## hydroxylated monoclinic HfO2(001), with 7.6 bridging OH per nm², F atom (bonded to Hf of the surface; F-surface Hf 1.97 Å) of reacted NF3 (split into NO (with O from the slab, on O) and 3 × F (on Hf)), coverage 0.95 per nm²
r²SCAN+rVV10 results
remark: other products may be lower
height above the adsorbate-free surface's top heavy atom: 0.7 Å